DFT results

Formula; System; Method; Remark; Total energy relative to the AbC AcB stacking [meV per unit cell]
bilayer of BiTeCl (Cl-Bi-Te from the bottom) on BiTeCl (Te-Bi-Cl from the bottom) midway between AbC AcB and AbC BaC stacking; sites labeled bottom to top, uppercase for anions and lowercase for cations; HSE06-D3(BJ) on r2SCAN+rVV10 geometries; "not checked against measurements; sensitive to the layer spacing, which this method didn't relax"; 33.93